{"formula": "cubic Ru₂FePb", "sg": "Fm3̄m, no. 225", "xc": "revPBE", "remark": "doubtful: it includes the strain energy of another functional's geometry", "formation energy per atom [eV/atom]": 0.4}
{"formula": "cubic SiGa", "sg": "F4̄3m, no. 216", "xc": "PW91", "electronic density of states near the Fermi level (within about 0.2 eV) [states/eV per atom]": 0.561, "mean magnitude of the group velocity on the Fermi surface [10⁵ m/s]": 7.854}
{"formula": "CdZnS2", "sg": "P3m1", "case": "+3% biaxial strain in the (0001) plane, other dimensions held", "xc": "PBEsol", "CBM effective mass [m_e]": 0.13}
{"formula": "rhombohedral Li₈HfO₆", "sg": "R3̄, no. 148", "case": "(112̄0) biaxial strain, ε∥ = +2.4%, ε⊥ = 0", "xc": "PBEsol", "calculated E_gap [eV]": 5.3}